First-principles data

tetragonal LaInOSe2 (space group #129)
functional: r²SCAN
computed electronic band gap: 1.2 eV

monoclinic CoPdB2 (space group #14)
functional: PET-OMat-S (machine-learned potential)
heat of formation: -0.1 eV per atom

C15 ZrMo2, Nb replacing Zr, substitution level 1/8
functional: r²SCAN
substitutional energy: 0.6 eV

ZrMoN2 (space group R-3), neutral Zr vacancy (site 2 of 2), 48-atom cell, from the pure elements
functional: r2SCAN+D3(BJ)
defect formation enthalpy ΔH_f: 4.7 eV

(0001)-oriented trigonal Mo2Cr surface (space group #164), slab thickness = 10.6 Å
functional: r²SCAN
mean distance to the closest neighbouring atom: 2.484 angstrom
slab thickness d between the centres of the outermost atoms: 9.256 angstrom
minimum atomic pair distance r_min: 2.409 angstrom

Sr4As2Te (space group Fd-3m)
functional: GGA-PBEsol
shear modulus (VRH average): 5.34 GPa
Young's modulus (Voigt–Reuss–Hill average): 15.11 GPa
single-crystal elastic constant C11: 32.61 GPa
single-crystal elastic constant C12: 28.73 GPa

monoclinic Ba5SnS6 (space group #12)
functional: SCAN+rVV10
remark: doubtful: it includes the strain energy of another functional's geometry
heat of formation: -2.1 eV per atom

(1 1 0)-oriented orthorhombic TiV3 surface (space group #63), slab thickness = 9.9 Å
functional: rVV10
D(E) averaged from about 0.2 eV below to about 0.2 eV above E_F: 1.523 states/eV per atom

tetragonal Sc3Ir2Cu (space group #123), neutral Sc-on-Ir antisite defect, periodic cell with 24 atoms
functional: GGA-PBEsol
D(E) averaged from about 0.4 eV below to about 0.4 eV above E_F: 0.640 states/eV per atom

monoclinic Hf3Ta2S2Se8 (space group #8)
functional: MS-PBEl
D(E) averaged from about 0.4 eV below to about 0.4 eV above E_F: 0.290 states/eV per atom

(1 0 0)-oriented monoclinic RhSnTe surface (space group #14), slab thickness = 11.8 Å
functional: GGA-PBEsol
surface energy γ: 0.8 J/m²

LaPdAuGe2, (100) film, about 9 Å thick (on the ordered crystal's own axes)
functional: GGA-PBEsol
D(E) averaged from about 0.2 eV below to about 0.2 eV above E_F: 0.648 states/eV per atom

tetragonal Sc2Cu4Ga3Al (space group #115), Ni replacing Cu (site 1 of 3), substitution level 1/16
functional: r²SCAN
D(E) averaged from about 0.4 eV below to about 0.4 eV above E_F: 0.492 states/eV per atom

trigonal MgHg2Zn5S8 (space group #156), Al replacing Zn (site 4 of 5), substitution level 1/15
functional: HSE
computed ε(lowest unoccupied) − ε(highest occupied): 0.000 eV

tetragonal TiPt9Pd2 (space group #123), neutral Pt-site vacancy (site 1 of 4), periodic cell with 24 atoms
functional: PBEsol+DMFT
largest persistent d-electron local moment in the paramagnet: 0.062 Bohr magnetons
instantaneous d-shell moment (maximum over sites): 1.526 Bohr magnetons

monoclinic Ga3AlAs2Sb2 (space group #5), neutral Al-on-Sb antisite defect, 48-atom host supercell, chemical potentials taken from the elemental phases
functional: r²SCAN
remark: doubtful
defect formation enthalpy ΔH_f: 2.0 eV